DFT results

When monoclinic Na3Ca2PaSe6 in C2/m is calculated with r²SCAN+rVV10, the volume per atom is 25.6 A^3/atom. We ran r²SCAN+rVV10 on GaSn2Bi in R3m and found that its volume per atom is 27.4 A^3/atom. When orthorhombic Ge3AsTe4 in Imm2 is calculated with r²SCAN+rVV10, the volume per atom is 26.1 A^3/atom. We ran DFT (r2SCAN) on orthorhombic MnFe14Zn in Cmmm and found that its volume per atom is 12.0 A^3/atom. We ran DFT (r2SCAN) on tetragonal Ac2Fe3CoSi4 in P-4m2 and found that its volume per atom is 18.1 A^3/atom. We ran DFT (r2SCAN) on tetragonal La2NiIr3Sn4 in P-4m2 and found that its volume per atom is 21.8 A^3/atom. We ran DFT (r2SCAN) on Sr2Mo3As3 in P-6m2 and found that its volume per atom is 22.6 A^3/atom. When trigonal TlHgIrCl6 in P312 is calculated with r²SCAN+rVV10, the volume per atom is 28.1 A^3/atom.